crystal; space group; system; functional; remark; WF [eV]
yttrium scandium germanide (YScGe2); Pmc21; (010) surface plane, 5.6 Å thick; r2SCAN meta-GGA; -; 3.34
Sc-Ru-Bi compound Sc2RuBi; P4/mmm; (110) surface plane, 4.6 Å thick; DFT (PBEsol); -; 4.06
Zr4HfC4N; I4/mmm; (110) surface plane, 7.0 Å thick; r2SCAN meta-GGA; -; 3.36
SnBiSbTe4; -; Pb substituting for Bi in a sheet, 1 in 4; SG4; -; 4.91
La-Au-In compound LaAuIn; Pnma; (110) surface plane, 8.1 Å thick; r2SCAN meta-GGA; -; 3.28
Zr-Pd-Sn compound ZrPdSn; Pnma; (100) surface plane, 13.0 Å thick; DFT (PBEsol); -; 4.41
TaNbWMo; P4mm; (110) surface, 9.0 Å film; DFT-LDA; -; 4.84
Ti2Hf3Se8Te2; Cm; freestanding sheet, 2-layer slab; r2SCAN meta-GGA; doubtful; 5.24
Mn-Fe-Al compound Mn4FeAl5; P4/mmm; (101) surface plane, 11.0 Å thick; DFT (PBEsol); -; 3.97
CrCo2Ge; Fm-3m; (110) surface, 8.0 Å film; WC; -; 4.49
Ca-Sc-Zn compound CaSc2Zn9; C2/m; (100) surface plane, 4.3 Å thick; HSE06 hybrid DFT; -; 3.78
Hf-Pd-Cu compound HfPd2Cu; I4/mmm; (100) surface plane, 3.9 Å thick; HISS+SOC; -; 4.27
barium indium bismuth phosphide (Ba2In2Bi2P); C2/m; (010) surface plane, 10.8 Å thick; r2SCAN+D3(BJ); -; 3.49
Au-Sn-Bi compound Au2SnBi; Pmmn; (100) surface plane, 11.0 Å thick; r2SCAN+SOC; -; 4.39
Sr-Tl compound SrTl3; -; (111)-cut slab, t ≈ 8 Å, outermost Sr atoms replaced with Ba; optB88-vdW; -; 3.09
LuAgSn; P63mc; (10-10) surface, 8.0 Å film; SOGGA; -; 4.44